formula  space group  system  method  E_surf [J m⁻²]
Zr3AuS  Cmcm  (130) surface  r²SCAN  1.20
Ga2GeTe  I-42d  (110) surface  r2SCAN+rVV10  0.72
K3VO4  P213  (110) surface  r²SCAN  0.34
Zr12Tl3Sn  Pmmm  (102) surface  r²SCAN  1.74
Zr3O3N2  Cmcm  (011) surface  r2SCAN+rVV10  1.46
intermetallic TmCo2Ga3  Cmcm  (3 1 1) surface  r²SCAN  1.54
Ni7Al  Fm-3m  (100) surface  r²SCAN  2.48
titanium germanide Ti2Ge3  Cmce  (1 5 0) surface  r²SCAN  1.35
AgGe2As3  Cc  (0 2 1) surface  r²SCAN  0.49
barium tantalum sulfide BaTaS3  P63/mmc  (21-30) surface  r²SCAN  0.34
Fe5Co6Al  Immm  (101) surface  r²SCAN  2.89
molybdenum manganese boride MoMn3B4  Pm  (0 1 2) surface  r²SCAN  2.54
barium silver oxide BaAgO2  P4/mmm  (1 0 2) surface  r²SCAN  0.83
Ge2AsTe6  C2/c  (3 0 -1) surface  r2SCAN+rVV10  0.34
δ-AuSn  P63/mmc  (11-22) surface  r²SCAN  0.66
orthorhombic CaSnO3  -  (1 4 0) surface  r²SCAN  1.51